Calculated properties

r2SCAN predicts that neutral V_Ir in Ir2Co [Immm, orthorhombic] has a net moment change per monovacancy (ΔM_vac) of 1.55 μ_B. r2SCAN predicts that the HgTa3Ti (001) surface [P4/nmm, tetragonal] has an E_vac − E_F of 4.5 eV. the study of doping limits (r2SCAN, against HSE06's band edges) predicts that BiNaCs2O3 [P2_13, cubic] has a depth of the n-type pinning level below the bottom of the conduction band of 0.31 eV. DD-RSH-CAM predicts that Ti6Mg21O26 [Fm-3m, cubic] has a calculated band gap E_g of 2.4 eV. r2SCAN+rVV10 gives the (101) surface of PdPtS2 [P42/m] an E_surf of 1.3 J m-2. r2SCAN+rVV10 predicts that HfSc5N5 [C2/m, monoclinic] has a formation energy from the elements of -2.0 eV atom⁻¹. r2SCAN gives MnUO4 [Cmmm] a shear modulus μ of 56 GPa and a Young modulus of 149 GPa. In the lab, BaTe (cubic, Fm-3m) shows an ionisation energy of 4.8 eV (298 K, photoelectric threshold) and an electron affinity of 1.43 eV (298 K). band alignment in G0W0 (on r2SCAN's bands) predicts that the rock salt BaTe (100) surface [Fm-3m, cubic] has an IP (G0W0) of 5.55 eV and a depth of the G0W0 conduction band minimum below the vacuum level at the most stable surface of 2.54 eV. r2SCAN predicts that beta-Mo2ZrO8 has a shear modulus μ of 46 GPa and a Young modulus of 120 GPa. r2SCAN+rVV10 predicts that Hf2NF2 [P-3m1] has a net spin moment of 0.0 Bohr magnetons per atom. r2SCAN gives interstitial Cu in Mg3In28CrN32 [P1] a ΔV on adding one Cu atom of 13.5 Å³ and a change in total cell magnetisation on addition of one copper atom of 0.83 μ_B. r2SCAN predicts that BiY2Ba2RaLi3O9 [C222_1, orthorhombic] has a net spin moment of 0.0 Bohr magnetons per atom. r2SCAN predicts that Ta9S5 [Aem2, orthorhombic] has a surface energy weighted by Wulff facet area fractions of 0.43 J m-2, a fractional area of the dominant set of symmetry-equivalent faces on the Wulff polyhedron of 76 %, a Wulff shape flatness of 5.07, a Wulff shape elongation of 1.76, a sphericity Ψ of the equilibrium particle shape of 0.52 and an E_form (5 nm NP) of -0.656 eV atom⁻¹. r2SCAN+U gives Sr3MnFeO6 [Cmcm] a mean atomic volume of 14 Å³ per atom. r2SCAN+rVV10 gives ordered Mg1.25Cd0.75HfO4 [C2, monoclinic] (gap: HSE06, wavelength: 589, thickness: 500) a calculated Kane parameter E_p for the transition across the lowest direct bandgap of 6.26 eV. r2SCAN predicts that CTGS (TaGa3Ca3Si2O14) (remark: without LO-TO splitting) has an ω_max(Γ) of 998 cm-1.